We ran r2SCAN+U+rVV10 shifted to the HSE06 gap on YFeF<sub>6</sub> in C2/m, #12 and found that its onset of direct absorption at 1 per μm is 5.63 eV, its calculated onset above band gap is 0.36 eV, its onset of direct absorption at 10 per μm is 6.12 eV, its direct absorption at 589 nm is 0.00 per μm and its efficiency of an ideal solar cell 0.5 μm thick by direct absorption is 0.0 %. When CsSc(HPO<sub>4</sub>)<sub>2</sub> in P2<sub>1</sub>/c, #14 is calculated with r2SCAN shifted to the HSE06 gap, the onset of direct absorption at 1 per μm is 7.19 eV, the calculated onset above band gap is 0.06 eV, the onset of direct absorption at 10 per μm is 7.30 eV, the direct absorption at 589 nm is 0.00 per μm and the efficiency of an ideal solar cell 0.5 μm thick by direct absorption is 0.0 %. When Rb<sub>2</sub>Li<sub>2</sub>TeSe in P4mm, #99 is calculated with r2SCAN+rVV10 shifted to the HSE06 gap, the onset of direct absorption at 1 per μm is 3.24 eV, the calculated onset above band gap is 0.10 eV, the onset of direct absorption at 10 per μm is 3.82 eV, the direct absorption at 589 nm is 0.00 per μm and the efficiency of an ideal solar cell 0.5 μm thick by direct absorption is 2.4 %. When GaAl2(PO4)3 in C2 is calculated with r2SCAN shifted to the HSE06 gap, the onset of direct absorption at 1 per μm is 8.04 eV, the calculated onset above band gap is 0.83 eV, the onset of direct absorption at 10 per μm is 8.71 eV, the direct absorption at 589 nm is 0.00 per μm and the efficiency of an ideal solar cell 0.5 μm thick by direct absorption is 0.0 %. We ran r2SCAN shifted to the HSE06 gap on CaMgMo<sub>2</sub>O<sub>8</sub> in I-4m2, #119 and found that its onset of direct absorption at 1 per μm is 5.40 eV, its calculated onset above band gap is 0.18 eV, its onset of direct absorption at 10 per μm is 5.64 eV, its direct absorption at 589 nm is 0.00 per μm and its efficiency of an ideal solar cell 0.5 μm thick by direct absorption is 0.0 %. When ordered NaI<sub>0.8</sub>Cl<sub>0.2</sub> in I4/mmm, #139 is calculated with r2SCAN+rVV10 shifted to the HSE06 gap, the onset of direct absorption at 1 per μm is 4.82 eV, the calculated onset above band gap is 0.04 eV, the onset of direct absorption at 10 per μm is 5.90 eV, the direct absorption at 589 nm is 0.00 per μm and the efficiency of an ideal solar cell 0.5 μm thick by direct absorption is 0.0 %. We ran r2SCAN+rVV10 shifted to the HSE06 gap on Cs<sub>2</sub>La<sub>2</sub>HfS<sub>6</sub> in C2/m, #12 and found that its onset of direct absorption at 1 per μm is 3.52 eV, its calculated onset above band gap is 0.31 eV, its onset of direct absorption at 10 per μm is 3.71 eV, its direct absorption at 589 nm is 0.00 per μm and its efficiency of an ideal solar cell 0.5 μm thick by direct absorption is 1.2 %. We ran r2SCAN shifted to the HSE06 gap on SrAl<sub>2</sub>Ge<sub>2</sub>O<sub>8</sub> in P-3, #147 and found that its onset of direct absorption at 1 per μm is 6.20 eV, its calculated onset above band gap is 0.46 eV, its onset of direct absorption at 10 per μm is 6.98 eV, its direct absorption at 589 nm is 0.00 per μm and its efficiency of an ideal solar cell 0.5 μm thick by direct absorption is 0.0 %. We ran r2SCAN+rVV10 shifted to the HSE06 gap on CsKHgCl<sub>4</sub> in P2<sub>1</sub>/m, #11 and found that its onset of direct absorption at 1 per μm is 4.20 eV, its calculated onset above band gap is 0.04 eV, its onset of direct absorption at 10 per μm is 4.67 eV, its direct absorption at 589 nm is 0.00 per μm and its efficiency of an ideal solar cell 0.5 μm thick by direct absorption is 0.0 %. We ran r2SCAN+U+rVV10 shifted to the HSE06 gap on NaNi4(CO3)3(OH)3·3H2O in P63 and found that its onset of direct absorption at 1 per μm is 5.40 eV, its calculated onset above band gap is 0.00 eV, its onset of direct absorption at 10 per μm is 5.76 eV, its direct absorption at 589 nm is 0.00 per μm and its efficiency of an ideal solar cell 0.5 μm thick by direct absorption is 0.0 %. We ran r2SCAN+U shifted to the HSE06 gap on RaMn(PO<sub>4</sub>)<sub>2</sub> in C2/m, #12 and found that its onset of direct absorption at 1 per μm is 3.58 eV, its calculated onset above band gap is 0.18 eV, its onset of direct absorption at 10 per μm is 3.85 eV, its direct absorption at 589 nm is 0.00 per μm and its efficiency of an ideal solar cell 0.5 μm thick by direct absorption is 1.0 %. We ran r2SCAN shifted to the HSE06 gap on Ba<sub>3</sub>W<sub>2</sub>O<sub>9</sub> in R-3c, #167 and found that its onset of direct absorption at 1 per μm is 5.24 eV, its calculated onset above band gap is 0.20 eV, its onset of direct absorption at 10 per μm is 5.41 eV, its direct absorption at 589 nm is 0.00 per μm and its efficiency of an ideal solar cell 0.5 μm thick by direct absorption is 0.0 %. We ran r2SCAN+rVV10 shifted to the HSE06 gap on C<sub>9</sub>H<sub>13</sub>N<sub>3</sub>OSSn in P2<sub>1</sub>, #4 and found that its onset of direct absorption at 1 per μm is 3.07 eV, its calculated onset above band gap is 0.04 eV, its onset of direct absorption at 10 per μm is 3.18 eV, its direct absorption at 589 nm is 0.00 per μm and its efficiency of an ideal solar cell 0.5 μm thick by direct absorption is 3.1 %. We ran r2SCAN+U shifted to the HSE06 gap on Co(VO)<sub>2</sub>(PO<sub>4</sub>)<sub>2</sub> in P2<sub>1</sub>/c, #14 and found that its onset of direct absorption at 1 per μm is 3.40 eV, its calculated onset above band gap is 0.03 eV, its onset of direct absorption at 10 per μm is 4.63 eV, its direct absorption at 589 nm is 0.00 per μm and its efficiency of an ideal solar cell 0.5 μm thick by direct absorption is 1.3 %. When Ca<sub>2</sub>HgF<sub>6</sub> in Immm, #71 is calculated with r2SCAN shifted to the HSE06 gap, the onset of direct absorption at 1 per μm is 6.08 eV, the calculated onset above band gap is 0.99 eV, the onset of direct absorption at 10 per μm is 6.37 eV, the direct absorption at 589 nm is 0.00 per μm and the efficiency of an ideal solar cell 0.5 μm thick by direct absorption is 0.0 %. When CsSbCl<sub>6</sub> in C2/c, #15 is calculated with r2SCAN+rVV10 shifted to the HSE06 gap, the onset of direct absorption at 1 per μm is 3.58 eV, the calculated onset above band gap is 0.16 eV, the onset of direct absorption at 10 per μm is 3.83 eV, the direct absorption at 589 nm is 0.00 per μm and the efficiency of an ideal solar cell 0.5 μm thick by direct absorption is 1.0 %. We ran r2SCAN+rVV10 shifted to the HSE06 gap on Zn(C2NF3)2(AsF6)2 in P21/c and found that its onset of direct absorption at 1 per μm is 8.35 eV, its calculated onset above band gap is 0.17 eV, its onset of direct absorption at 10 per μm is 8.52 eV, its direct absorption at 589 nm is 0.00 per μm and its efficiency of an ideal solar cell 0.5 μm thick by direct absorption is 0.0 %. When YCrO<sub>3</sub> in R-3c, #167 is calculated with r2SCAN+U shifted to the HSE06 gap, the onset of direct absorption at 1 per μm is 4.75 eV, the calculated onset above band gap is 0.20 eV, the onset of direct absorption at 10 per μm is 5.40 eV, the direct absorption at 589 nm is 0.00 per μm and the efficiency of an ideal solar cell 0.5 μm thick by direct absorption is 0.0 %. We ran r2SCAN+rVV10 shifted to the HSE06 gap on Rb<sub>2</sub>KGaBr<sub>4</sub> in P2/m, #10 and found that its onset of direct absorption at 1 per μm is 4.34 eV, its calculated onset above band gap is 0.15 eV, its onset of direct absorption at 10 per μm is 4.82 eV, its direct absorption at 589 nm is 0.00 per μm and its efficiency of an ideal solar cell 0.5 μm thick by direct absorption is 0.0 %. We ran r2SCAN+rVV10 shifted to the HSE06 gap on C<sub>12</sub>H<sub>18</sub>N<sub>4</sub>O in P-1, #2 and found that its onset of direct absorption at 1 per μm is 5.83 eV, its calculated onset above band gap is 0.06 eV, its onset of direct absorption at 10 per μm is 5.84 eV, its direct absorption at 589 nm is 0.00 per μm and its efficiency of an ideal solar cell 0.5 μm thick by direct absorption is 0.0 %. When Rb<sub>3</sub>Dy<sub>2</sub>HoO<sub>6</sub> in C2/m, #12 is calculated with r2SCAN shifted to the HSE06 gap (remark: 4f levels left out), the onset of direct absorption at 1 per μm is 5.25 eV, the calculated onset above band gap is 0.17 eV, the onset of direct absorption at 10 per μm is 5.56 eV, the direct absorption at 589 nm is 0.00 per μm and the efficiency of an ideal solar cell 0.5 μm thick by direct absorption is 0.0 %. When C<sub>18</sub>H<sub>24</sub>N<sub>4</sub>O<sub>8</sub>S<sub>2</sub> in P-1, #2 is calculated with r2SCAN+rVV10 shifted to the HSE06 gap, the onset of direct absorption at 1 per μm is 4.09 eV, the calculated onset above band gap is 0.03 eV, the onset of direct absorption at 10 per μm is 4.09 eV, the direct absorption at 589 nm is 0.00 per μm and the efficiency of an ideal solar cell 0.5 μm thick by direct absorption is 0.0 %. When C<sub>13</sub>H<sub>8</sub>Br<sub>2</sub>O in Ccc2, #37 is calculated with r2SCAN+rVV10 shifted to the HSE06 gap, the onset of direct absorption at 1 per μm is 3.86 eV, the calculated onset above band gap is 0.07 eV, the onset of direct absorption at 10 per μm is 3.90 eV, the direct absorption at 589 nm is 0.00 per μm and the efficiency of an ideal solar cell 0.5 μm thick by direct absorption is 0.2 %. When La<sub>3</sub>ScO<sub>6</sub> in R-3, #148 is calculated with r2SCAN shifted to the HSE06 gap, the onset of direct absorption at 1 per μm is 5.83 eV, the calculated onset above band gap is 0.19 eV, the onset of direct absorption at 10 per μm is 6.01 eV, the direct absorption at 589 nm is 0.00 per μm and the efficiency of an ideal solar cell 0.5 μm thick by direct absorption is 0.0 %. When C<sub>8</sub>H<sub>8</sub>F<sub>4</sub>I<sub>2</sub>N<sub>2</sub> in P2<sub>1</sub>/c, #14 is calculated with r2SCAN+rVV10 shifted to the HSE06 gap, the onset of direct absorption at 1 per μm is 4.90 eV, the calculated onset above band gap is 0.02 eV, the onset of direct absorption at 10 per μm is 6.28 eV, the direct absorption at 589 nm is 0.00 per μm and the efficiency of an ideal solar cell 0.5 μm thick by direct absorption is 0.0 %. When Na<sub>2</sub>MgPt<sub>2</sub>O<sub>6</sub> in C2/m, #12 is calculated with r2SCAN shifted to the HSE06 gap, the onset of direct absorption at 1 per μm is 4.00 eV, the calculated onset above band gap is 0.30 eV, the onset of direct absorption at 10 per μm is 4.26 eV, the direct absorption at 589 nm is 0.00 per μm and the efficiency of an ideal solar cell 0.5 μm thick by direct absorption is 0.0 %. When KPb2PuBr8 in P2/m is calculated with r2SCAN+rVV10 shifted to the HSE06 gap, the onset of direct absorption at 1 per μm is 4.62 eV, the calculated onset above band gap is 1.35 eV, the onset of direct absorption at 10 per μm is 5.69 eV, the direct absorption at 589 nm is 0.00 per μm and the efficiency of an ideal solar cell 0.5 μm thick by direct absorption is 0.1 %. We ran r2SCAN+rVV10 shifted to the HSE06 gap on Fe(H<sub>2</sub>PO<sub>2</sub>)<sub>3</sub> in R-3, #148 and found that its onset of direct absorption at 1 per μm is 4.20 eV, its calculated onset above band gap is 0.10 eV, its onset of direct absorption at 10 per μm is 4.92 eV, its direct absorption at 589 nm is 0.00 per μm and its efficiency of an ideal solar cell 0.5 μm thick by direct absorption is 0.0 %. We ran r2SCAN+rVV10 shifted to the HSE06 gap on Cs<sub>2</sub>HgSe<sub>2</sub> in Pbam, #55 and found that its onset of direct absorption at 1 per μm is 3.25 eV, its calculated onset above band gap is 0.40 eV, its onset of direct absorption at 10 per μm is 3.48 eV, its direct absorption at 589 nm is 0.00 per μm and its efficiency of an ideal solar cell 0.5 μm thick by direct absorption is 2.6 %. We ran r2SCAN+U shifted to the HSE06 gap on CaLaFeO<sub>4</sub> in C222<sub>1</sub>, #20 and found that its onset of direct absorption at 1 per μm is 3.76 eV, its calculated onset above band gap is 0.23 eV, its onset of direct absorption at 10 per μm is 4.63 eV, its direct absorption at 589 nm is 0.00 per μm and its efficiency of an ideal solar cell 0.5 μm thick by direct absorption is 0.5 %. We ran r2SCAN shifted to the HSE06 gap on CsPbAsO<sub>4</sub> in P2<sub>1</sub>/m, #11 and found that its onset of direct absorption at 1 per μm is 4.78 eV, its calculated onset above band gap is 0.05 eV, its onset of direct absorption at 10 per μm is 5.31 eV, its direct absorption at 589 nm is 0.00 per μm and its efficiency of an ideal solar cell 0.5 μm thick by direct absorption is 0.0 %. We ran r2SCAN shifted to the HSE06 gap on NaDyO<sub>2</sub> in I4<sub>1</sub>/amd, #141 (remark: 4f levels left out) and found that its onset of direct absorption at 1 per μm is 5.76 eV, its calculated onset above band gap is 0.02 eV, its onset of direct absorption at 10 per μm is 6.33 eV, its direct absorption at 589 nm is 0.00 per μm and its efficiency of an ideal solar cell 0.5 μm thick by direct absorption is 0.0 %.